First-principles data

A Ga atom (neighbours O at 1.83, 1.83, 1.85 and 1.88 Å; nearest metal Zn at 3.06 Å; 3.59 Å from the defect) at interstitial H (charge 0; as H on metal; nearest metals Zn at 1.7 Å, Zn at 1.8 Å, Ga at 3.1 Å, Zn at 3.4 Å and Ga at 3.6 Å) in low-density a-InGaZnO₄ (ρ = 5.53 g/cm³) was studied in LAK on r²SCAN geometries (remark: a learned potential made the glass; the structure isn't a minimum in HSE06; this form is never the stable one in HSE06), where its s-orbital spin population in the atom's PAW sphere equals -0.003 electrons, its α minus β p-electron population in the atom's PAW sphere equals -0.005 electrons and its n_d↑ − n_d↓ in the atom's PAW sphere equals 0.002 electrons.